Q: What does r2SCAN+rVV10 give for InCd2LiTe4 (I-42m)?
A: The electron band mass is 0.17 m_e.

Task: estimate the DFT-r2SCAN result for TcNb4Te4 (I4/m).
Answer: E_form -0.4 eV/atom

Task: estimate the r2SCAN+rVV10 result for MgRb2Te2 (Ibam).
Answer: E_form -1.2 eV/atom

Q: What does DFT-PBEsol give for CuSr2K (P-3m1)?
A: The net magnetization is 0.0 μB/atom.